First-principles data

DFT-PBE predicts that cubic ordered LiIn0.5Al0.5 (F-43m) has a formation energy of -0.22 eV/atom.
DFT (r2SCAN) gives tetragonal Li25Lu6Ir5 (P4/mmm) a share of sunlight that a flat surface absorbs of 20 %, a plasmonic quality −ε1/ε2 at 633 nm of 3.21, a reflectance at 633 nm of 85 %, a transmittance of daylight through a film 10 nm thick of 65 %, a contrast of the reflectance between polarisations at 633 nm of 4 points and a ratio of the second-greatest to the greatest of the three principal plasma energies of 1.
hybrid DFT (HSE06) predicts that Sr(BF4)2 (I4/m) has a calculated least direct gap of 10.27 eV.
DFT (r2SCAN) gives cubic Ca3PbN (Pm-3m) a density of 4.81 g/cm³, an energy above competing phases of -8 meV/atom, a cohesive energy of 3.70 eV/atom and a states at Fermi level of 0.55 per eV per atom.
r²SCAN+U gives monoclinic CeMoBO6 (P21/c) (remark: the magnetic order is undecided) a largest atomic moment of 0.95 μB, a magnetisation of 0.10 T and a lead of parallel spins over the best other order of 0.0 meV per magnetic atom.
hybrid DFT (HSE06) gives α-Bi2Ti4O11 a calculated least direct gap of 3.95 eV.
DD-r²SCANH with spin-orbit coupling gives orthorhombic KSbBr4 (Pnna) an excess of the least direct gap over the band gap by DD-r2SCANH of 0.05 eV.
phonons alone in PBEsol, at 300 K gives tetragonal LaRuRhSi2 (I-4m2) a mean free path of electrons at 300 K of 8.3 nm.
hybrid DFT (HSE06) gives cubic Cs2InCrI6 (Fm-3m) a calculated band gap of 0.92 eV.
the learned potential PET-MAD, at its own relaxed structure and not DFT's gives NaAcBi2Te (P4/nmm) a volume in a learned potential, at its own relaxed structure of 32.85 Å³ per atom, a formation energy in a learned potential, at its own relaxed structures of -0.970 eV per atom and an energy above rivals in a learned potential, at its own relaxed structures of 30 meV per atom.
DFT (r2SCAN) predicts that HgSiF6 (R-3) has an electronic permittivity by r2SCAN of 2.38.
DFT-PBEsol gives tetragonal SrPd2In2 (P4/nmm) a magnetic moment of 0.00 μB/atom.
G0W0 with spin-orbit coupling gives orthorhombic KCaI3 (Cmcm) a calculated band gap of 5.95 eV.
r²SCAN+rVV10 gives tetragonal SrIr2Si2 (I4/mmm) a density of 9.96 g/cm³, an energy above competing phases of -127 meV/atom, a cohesive energy of 6.30 eV/atom and a states at Fermi level of 0.24 per eV per atom.
DFT (r2SCAN) gives Sm4O4Se3 (Amm2) a largest coupling of a longitudinal thickness vibration of 4.1 %, a largest longitudinal piezoelectric stress coefficient of 1.11 C/m², a largest transverse coefficient e31,f of a clamped film of 2.78 C/m², a largest harvesting figure e31,f²/ε of 20.5 GPa, a hydrostatic piezoelectric coefficient of 0.5 pC/N and a least principal strain coefficient in a field along the polar axis of -0.7 pC/N.
DFT (r2SCAN) gives K2TaNbN4 (I-4) a formation energy of -1.05 eV/atom.
r²SCAN with independent particles and r²SCAN's gap, at long wavelengths gives tetragonal MgCdSn2P4 (I-4) a long-wave birefringence by independent particles of 0.023 and a long-wave refractive index by independent particles of 3.10.
hybrid DFT (HSE06) gives orthorhombic Ag2PbGeS4 (Ama2) a volume of 23.4 Å³/atom.
r²SCAN+D4 predicts that trigonal WMo2Se2S4 (P3m1) has a formation energy of -0.86 eV/atom.
DFT (r2SCAN) gives orthorhombic CsAgO2 (Cmcm) a density of 4.68 g/cm³, an energy above competing phases of -38 meV/atom and a cohesive energy of 3.07 eV/atom.
r²SCAN+rVV10 gives monoclinic TiTe3 (P21/m) (no spin) a formation energy of -0.58 eV/atom.
HSE06 with spin-orbit coupling predicts that rhombohedral K2Bi2Ta2WO12 (R-3) has a valley splitting of the valence edge in HSE06 of 0.000 meV.
DFT (r2SCAN) predicts that orthorhombic PbLaLuS4 (Pnma) has a volume of 24.9 Å³/atom.
DFT (r2SCAN) gives cubic antiperovskite Mg3AsN a formation energy of -0.88 eV/atom.